## one Sc atom on free-standing monolayer InSe with one Se vacancy in the upper face
RPBE on r²SCAN+rVV10 geometries results
remark: the same calculation in r2SCAN+rVV10 missed its lab check
relative energy of the permeation transition state (reference: isolated atom): -2.19 eV
energy relative to an adatom on the pristine sheet at the transition state for passing through: 0.54 eV